First-principles data

Sc6Ru5As (space group Immm)
functional: r2SCAN
optical dielectric constant (real part, 633 nm): 1.1
ε_2 at 633 nm: 14

ZrPtP (space group P-6m2)
functional: r2SCAN
optical dielectric constant (real part, 633 nm): 13
ε_2 at 633 nm: 18

MoIrZn (space group P4mm)
functional: r2SCAN
optical dielectric constant (real part, 633 nm): 9.6
ε_2 at 633 nm: 33

Sc5Pt6Sn (space group Immm)
functional: r2SCAN
optical dielectric constant (real part, 633 nm): -6.8
ε_2 at 633 nm: 10

MoPt2GeSi2 (space group Pmc21)
functional: r2SCAN
optical dielectric constant (real part, 633 nm): 11
ε_2 at 633 nm: 18

YAg7Al5 (space group Imm2)
functional: r2SCAN
optical dielectric constant (real part, 633 nm): -5.8
ε_2 at 633 nm: 24

ScZrPd2Sn2 (space group R3m)
functional: r2SCAN
optical dielectric constant (real part, 633 nm): 14
ε_2 at 633 nm: 13

BaMgSb2 (space group I4/mmm)
functional: r2SCAN+rVV10
optical dielectric constant (real part, 633 nm): 5.5
ε_2 at 633 nm: 2.8

ThMgZn4 (space group P6/mmm)
functional: r2SCAN
optical dielectric constant (real part, 633 nm): -3.9
ε_2 at 633 nm: 23

Mg3HfPd12 (space group P4/mmm)
functional: r2SCAN
optical dielectric constant (real part, 633 nm): 2.6
ε_2 at 633 nm: 24

Hf2ZnGe (space group P21/m)
functional: r2SCAN
optical dielectric constant (real part, 633 nm): 5.8
ε_2 at 633 nm: 14

Ir2Ga (space group Cmc21)
functional: r2SCAN
optical dielectric constant (real part, 633 nm): 1.2
ε_2 at 633 nm: 34

LaTiN2 (space group P4/nmm)
functional: r2SCAN
optical dielectric constant (real part, 633 nm): -2.3
ε_2 at 633 nm: 4.3

CaAgAl4 (space group C2/m)
functional: r2SCAN
optical dielectric constant (real part, 633 nm): -11
ε_2 at 633 nm: 31

La3CoC4 (space group C2/m)
functional: r2SCAN
optical dielectric constant (real part, 633 nm): -1.2
ε_2 at 633 nm: 13

NiAuZn4 (space group C2/m)
functional: r2SCAN
optical dielectric constant (real part, 633 nm): -4.3
ε_2 at 633 nm: 18

MnPd2Zn (space group I4/mmm)
functional: r2SCAN
optical dielectric constant (real part, 633 nm): -4.3
ε_2 at 633 nm: 28

RhPt (space group R-3m)
functional: r2SCAN
optical dielectric constant (real part, 633 nm): -30
ε_2 at 633 nm: 28

LaPtAu4 (space group R3m)
functional: r2SCAN
optical dielectric constant (real part, 633 nm): -3.1
ε_2 at 633 nm: 19

Ca2Cu3AgGa4 (space group P-4m2)
functional: r2SCAN
optical dielectric constant (real part, 633 nm): -18
ε_2 at 633 nm: 14

Mg2Zr2Ag (space group I4/mmm)
functional: r2SCAN
optical dielectric constant (real part, 633 nm): -10
ε_2 at 633 nm: 23

TiNiSn (space group Pnma)
functional: r2SCAN
optical dielectric constant (real part, 633 nm): 2.8
ε_2 at 633 nm: 18

Cr6AlSi (space group Pm-3)
functional: r2SCAN
optical dielectric constant (real part, 633 nm): 5.2
ε_2 at 633 nm: 28

BaPd3Al5 (space group Cmcm)
functional: r2SCAN
optical dielectric constant (real part, 633 nm): -8.7
ε_2 at 633 nm: 10